First-principles data

TiMnAlGa (space group I4/mmm) by optB88-vdW => calculated Eg 0.00 eV
ZrVSe₂Te₂ (space group P3m1, #156) by LDA => calculated Eg 0.00 eV
Ga₇P₂As₅ (space group R3m, #160) by PBEsol => enthalpy of formation -0.33 eV/atom
LiIr (space group P-6m2, #187) by r2SCAN => phonon-limited basal-plane resistivity at 300 K 6.688 uOhm cm, electron-phonon coupling strength λ 0.376